First-principles data

formula; space group; case; method; remark; EA [eV]
TlMnAsI6; P312; (11-20) surface, 11.0 Å film; GAM; -; 4.01
PbSnSSe; Pm, monoclinic; free-standing 2D crystal, 2 layers; r2SCAN+rVV10; doubtful; 5.06
In₂AlNP₂(010) surface; Imm2, orthorhombic; 5.9 Å film; r2SCAN+D3(BJ); -; 4.39
GaAl₂P₃(10-10) surface; P31m, trigonal; 17.3 Å film; DFT (PBEsol); -; 3.98
Ba₂YO₃F(100) surface; P4/nmm, tetragonal; 6.5 Å film; DFT (r2SCAN); -; 0.88
RbZnI3; C2/m; (001) surface, 5.8 Å film; HSEsol; -; 2.02
OsBiSe(010) surface; P2₁/c, monoclinic; 6.4 Å film; HISS; -; 4.31
zinc tungstate(010) surface; P2₁/c, monoclinic; 11.7 Å film; DFT (PBEsol); -; 5.15
Hf₂PtSe₄Te₂; Cm, monoclinic; free-standing 2D crystal, 1 layer; r2SCAN+D3(BJ); doubtful; 4.63
In₄NP₂As(010) surface; Cm, monoclinic; 6.0 Å film; r2SCAN+rVV10; -; 4.38
CsTlO₂(11-20) surface; R-3m, rhombohedral; 7.1 Å film; DFT (r2SCAN); -; 2.36
CaSn₂Te₃(10-10) surface; P-3m1, trigonal; 15.4 Å film; WC; -; 4.10
BiIn₂SbTe₆; Pm, monoclinic; free-standing 2D crystal, 1 layer; EV93; doubtful; 4.10
ZrSn₂S₆; P-31m, trigonal; free-standing 2D crystal, 3 layers; mTASK; -; 5.36
In₂Sb₂Se₃Te₃; C2/m, monoclinic; free-standing 2D crystal, 2 layers; MVS; -; 4.53
BaMnAs₂O₈(100) surface; C2/m, monoclinic; 12.1 Å film; DFT (r2SCAN); not the ground state; 6.06
double perovskite Ca₂FeOsO₆(010) surface; -; 11.0 Å film; DFT (PBEsol); doubtful; 4.44
YAsS₄; P-1, triclinic; free-standing 2D crystal, 1 layer; r2SCAN+D3(BJ); -; 4.87
copper(III) oxide(110) surface; Fdd2, orthorhombic; 3.7 Å film; DFT (r2SCAN); -; 6.55
HgZn₂SSe₂(010) surface; Cm, monoclinic; 8.0 Å film; r2SCAN+D4+SOC; -; 4.14
CaMnCl₆; -; neutral Mn-on-Cl antisite (Mn(Cl)) in a sheet, 32-atom cell; DFT (PBEsol); doubtful: a label or description may not fit the structure that was computed; 6.26
nickel dioxide; P6₃mc, hexagonal; free-standing 2D crystal, 4 layers; rev-vdW-DF2; -; 7.34
KSnH; P21/m; (010) surface, 6.9 Å film; hybrid DFT (HSE06); -; 1.44
SrHfP2; R3m; (11-20) surface, 5.7 Å film; DFT (r2SCAN); -; 3.36
Mn₂Sn₃O₈(100) surface; C2/m, monoclinic; 10.0 Å film; hybrid DFT (HSE06); -; 3.36
YGeS; P4/nmm; (101) surface, 6.9 Å film; DFT (LDA); -; 4.40
boron monoselenide; R3m, rhombohedral; free-standing 2D crystal, 2 layers; rVV10; -; 3.30
CdAlSbSe(11-20) surface; R3m, rhombohedral; 19.5 Å film; DFT (PBEsol); -; 4.25
InGa₂N₂As(11-20) surface; P3m1, trigonal; 3.6 Å film; DFT (r2SCAN); -; 3.45
In2Al3Sb5; I-4m2; (100) surface, 8.9 Å film; AM05; -; 3.76
CaHgI₂(11-20) surface; R-3m, rhombohedral; 6.6 Å film; DFT (r2SCAN); -; 2.21
InAlSe₂(100) surface; I4/mcm, tetragonal; 4.1 Å film; HSE12; doubtful: this k-mesh is coarse for a metal; 5.30